formula; case; functional; remark; reverse barrier [eV]; reaction energy (final less initial state) [eV]
missing O atom near the interface of noncrystalline Al2O3 with the β-Ga2O3(-201) surface; 1.4 Å into the amorphous Al2O3 from interface 1, total charge +1, reaction: H in the O vacancy → the vacancy + H on a nearby anion; r²SCAN; "one path at one site in one model; the products have a lower arrangement; not checked against measurements"; 0.82; 2.08
SiO2 on Si0.75Ge0.25(001) strained to Si; Si dangling bond (backed by two Si and one Ge, a centre of the Pb family) near the interface, 0.9 Å into the Si0.75Ge0.25 from interface 1, total charge 0, reaction: Si-H + HF → Si-F + H2; RPBE; "one path at one site in one model; the products have a lower arrangement; not checked against measurements"; 1.80; -0.40